Task: estimate the DFT (LDA) result for Lu2Hf2N (P-3m1) (compare: mixture).
Answer: calculated Kohn–Sham gap in the local-density approximation (LDA) 0.00 eV

Task: estimate the DFT (LDA) result for BaIrSi3 (I4mm) (compare: mixture).
Answer: calculated Kohn–Sham gap in the local-density approximation (LDA) 0.00 eV

Q: What does DFT (LDA) give for NaHgVO4 (Imma) (compare: mixture)?
A: The calculated Kohn–Sham gap in the local-density approximation (LDA) is 1.58 eV.

Q: What does DFT (LDA) give for Fe2P-type Pt2Ge (compare: structure)?
A: The calculated Kohn–Sham gap in the local-density approximation (LDA) is 0.00 eV.

Task: estimate the DFT (LDA) result for Y5Cu4Sb3 (P-3m1) (compare: mixture).
Answer: calculated Kohn–Sham gap in the local-density approximation (LDA) 0.00 eV